Task: estimate the r2SCAN result for an In atom (bonded to 5 O; 2.63 Å from the defect) at an O vacancy (charge +2; the missing O was bonded to 3 In and 1 Ga; nearest metals Ga at 2.3 Å, In at 2.6 Å, In at 2.6 Å, In at 2.6 Å and Zn at 2.7 Å) in amorphous InGaZnO_x (In/Ga/Zn molar ratio 4/1/1) (remark: not checked against measurements; a learned potential made the glass; without the cell's charged background, about 0.2 eV higher per unit of positive charge; with the core hole its sign may differ).
Answer: In 1s binding energy shift in the initial-state approximation, relative to the In mean in the pristine film 0.38 eV and initial-state In 1s core-level binding energy shift relative to the same atom in the defect-free structure 0.34 eV